Simulation summary

Formula, System, Functional, Remark, Surface stress along the cell's 5.06 Å edge (positive if tensile) [N/m], Surface stress perpendicular to the cell's 5.06 Å edge (positive if tensile) [N/m], Magnitude of the shear surface stress along the cell's 5.06 Å edge [N/m]
unsupported 4-cation-layer Hf0.5Zr0.5O2 (100) slab cleaved from the antipolar Pbca phase, "clean slab, Hf and Zr on alternating planes, indexed to a 10.0 × 5.2 × 5.1 Å bulk cell", r2SCAN+rVV10, not checked against measurements, -2.45, 0.67, 0.10